First-principles data

r²SCAN+rVV10 run on TiN(001)/HfSiO4(101) (remark: this method failed a lab check: a work of adhesion's change between two substrates) finished: work of separation W_sep = 1.26 J/m2, adhesion work (no more than twice the surface energy of the metal) = 1.26 J/m2, wetting angle = 107 deg
r²SCAN+rVV10 run on LaOS(110) (Cmce) with a LuNbO4(110) (C2/c) overlayer finished: work of separation W_sep = 1.42 J/m2, minimum distance across the interface d_min = 2.21 Å, interface dipole potential step ΔV = 0.27 eV